Calculated properties

Au4Ag5 [I4/mmm], (110) surface, 18.3 Å film by r2SCAN meta-GGA => ⟨d_NN⟩ 2.883 Å, z_max − z_min of the slab's atomic positions 16.48 Å, shortest interatomic distance 2.862 Å
TiV2Pt9 [P4/mmm], Ta substituting for V, 1 in 8 by MACE-MPA-0 (machine-learned potential) => substitutional energy -0.78 eV
Ca5Bi3O12 [P-62m], neutral Ca-on-Bi antisite, 40-atom cell by DFT (PBEsol) => N(E) within ~0.4 eV of E_F 0.264 states/eV per atom
orthorhombic Y2Rh2In(010) surface [#71], slab thickness = 5.8 Å by PBEsol+DMFT => calculated VBM–CBM gap 0.00 eV
hexagonal BaRh3Ge2 [#191] by DFT-LDA => volume 17.5 Å^3/atom
trigonal BaYCu2Ge2 [#164] by r2SCAN meta-GGA => a 4.361 Å, c-axis length 8.084 Å
trigonal Y9Al3N2 [#164], neutral missing Y atom (13-fold site), relative to the pure elements, supercell of 28 atoms by DFT (PBEsol) => formation energy 2.06 eV
CoNi3Si4 [Pmc21], (110) surface, 8.5 Å film by DFT (PBEsol) => work function φ 4.71 eV